DFT results

| compound | space group | case | theory | remark | result |
|---|---|---|---|---|---|
| Cu | Fm-3m | freestanding (111) thin film (t = 1.45 nm), 7 monolayers | r²SCAN | - | relaxed interlayer spacing (layers 1 and 2 from the top) 2.048 Å; relaxed interlayer spacing (layers 2 and 3 from the top) 2.063 Å; relaxed interlayer spacing (layers 3 and 4 from the top) 2.068 Å |
| intermetallic NiAl | Pm-3m | freestanding (100) thin film (t = 0.72 nm), 5-atomic-layer slab, Al termination on both surfaces, ordered O overlayer adsorbed on the upper one at a coverage of 6.1 atoms/nm² | r²SCAN | - | relaxed interlayer spacing (layers 1 and 2 from the top) 1.433 Å; relaxed interlayer spacing (layers 2 and 3 from the top) 1.444 Å; relaxed interlayer spacing (layers 3 and 4 from the top) 1.486 Å |
| RuAl | Pm-3m | free-standing 0.43 nm thick (111) film, 5 atomic layers, both faces Al-terminated | r²SCAN | magnetic here, unlike the bulk, perhaps spuriously | relaxed interlayer spacing (layers 1 and 2 from the top) 0.616 Å; relaxed interlayer spacing (layers 2 and 3 from the top) 0.929 Å; relaxed interlayer spacing (layers 3 and 4 from the top) 0.929 Å |
| NiSi (nickel silicide) | Pnma | freestanding (010) thin film (t = 1.17 nm), thickness: 7 atomic layers, adsorbate: H (ordered, top side only), coverage: 3.5 atoms/nm² | r²SCAN | - | relaxed interlayer spacing (layers 1 and 2 from the top) 1.528 Å; relaxed interlayer spacing (layers 2 and 3 from the top) 1.655 Å; relaxed interlayer spacing (layers 3 and 4 from the top) 1.660 Å |
| intermetallic Mo3Al | Pm-3n | freestanding (100) thin film (t = 0.93 nm), 7 atomic planes, Al/Mo termination top and bottom | r²SCAN | - | relaxed interlayer spacing (layers 1 and 2 from the top) 1.011 Å; relaxed interlayer spacing (layers 2 and 3 from the top) 1.380 Å; relaxed interlayer spacing (layers 3 and 4 from the top) 1.219 Å |
| Mo | Im-3m | freestanding (100) thin film (t = 3 nm), 19 monolayers | r²SCAN | - | relaxed interlayer spacing (layers 1 and 2 from the top) 1.372 Å; relaxed interlayer spacing (layers 2 and 3 from the top) 1.642 Å; relaxed interlayer spacing (layers 3 and 4 from the top) 1.539 Å |
| WSi2 (tungsten silicide) | I4/mmm | freestanding (001) thin film (t = 0.39 nm), atomic layers: 3, termination: Si on W (both surfaces), as-cut outer layer spacing: 1.29 Å | r²SCAN | - | relaxed interlayer spacing (layers 1 and 2 from the top) 1.233 Å; relaxed interlayer spacing (layers 2 and 3 from the top) 1.233 Å |
| MoSi2 (molybdenum silicide) | I4/mmm | freestanding (110) thin film (t = 1.13 nm), thickness: 5 atomic layers, adsorbate: H (ordered, top side only), coverage: 5.6 atoms/nm² | r²SCAN | - | relaxed interlayer spacing (layers 1 and 2 from the top) 2.254 Å; relaxed interlayer spacing (layers 2 and 3 from the top) 2.271 Å; relaxed interlayer spacing (layers 3 and 4 from the top) 2.269 Å |
| W | Im-3m | free-standing 0.46 nm thick (111) film, 5 atomic layers | r²SCAN | - | relaxed interlayer spacing (layers 1 and 2 from the top) 0.713 Å; relaxed interlayer spacing (layers 2 and 3 from the top) 0.860 Å; relaxed interlayer spacing (layers 3 and 4 from the top) 0.860 Å |
| NbAs (niobium arsenide) | I41md | freestanding (001) thin film (t = 0.59 nm), thickness: 4 atomic layers, termination: asymmetric (Nb on top), adsorbate: Cl (ordered, top side only), coverage: 8.3 atoms/nm² | r²SCAN | - | relaxed interlayer spacing (layers 1 and 2 from the top) 1.025 Å; relaxed interlayer spacing (layers 2 and 3 from the top) 1.951 Å; relaxed interlayer spacing (layers 3 and 4 from the top) 1.032 Å |
| Al3Sc | Pm-3m | free-standing 0.61 nm thick (100) film, 3 atomic layers, both faces Al-terminated | r²SCAN | - | relaxed interlayer spacing (layers 1 and 2 from the top) 2.060 Å; relaxed interlayer spacing (layers 2 and 3 from the top) 2.060 Å |
| Ir | Fm-3m | freestanding (110) thin film (t = 0.68 nm), thickness: 5 atomic layers, adsorbate: F (ordered, top side only), coverage: 9.5 atoms/nm² | r²SCAN | magnetic here, unlike the bulk, perhaps spuriously | relaxed interlayer spacing (layers 1 and 2 from the top) 1.221 Å; relaxed interlayer spacing (layers 2 and 3 from the top) 1.387 Å; relaxed interlayer spacing (layers 3 and 4 from the top) 1.511 Å |